DFT results

With r²SCAN+rVV10 shifted to the HSE06 gap, we obtain for Sr₃AsN in C2/m, No. 12 a RI (long-wavelength limit) of 2.81, an optical permittivity ε_opt of 7.88, a refractive index n (λ = 589 nm) of 3.27, an optical birefringence (λ → ∞) of 0.425, a birefringence at 589 nm of 0.542 and a direct optical absorption onset E_onset at 1 μm⁻¹ of 1.26 eV.